Computed values

1. cubic ZrPdCu4 (No. 216): OFR2 atomic volume 13.3 Å³ per atom
2. HgZn4Te5 (R3m), at 2 GPa: TM calculated Eg (direct) 0.795 eV
3. trigonal SrRuTeO6 (No. 149), -1.6% strain applied along the [0001] axis: MACE-MPA-0+D3(BJ) (machine-learned potential) ΔE vs. the undeformed cell 0.892 meV atom⁻¹, uniaxial stress (tension positive) -1.242 GPa
4. orthorhombic InVO4, +0.8% strain applied along the [100] axis: HSE06 hybrid DFT calculated Eg (direct) 4.692 eV
5. tetragonal NaPVO4 (No. 82): PBEsol+DMFT calculated band gap 2.79 eV
6. NiMoO3 (R-3), -2% biaxial strain in the (0001) plane: HSE06 hybrid DFT ΔE vs. the undeformed cell 8.920 meV atom⁻¹, avg. in-plane stress (+ = tension) -7.369 GPa
7. monoclinic Pb5SnTe6 (No. 12), +0.75% (100) biaxial strain: r2SCAN meta-GGA lowest zone-center optical phonon frequency (negative if imaginary) -28.78 cm^-1
8. trigonal Ti4V2CN5 (No. 156): PET-OMAD-S (machine-learned potential) bulk modulus B 270 GPa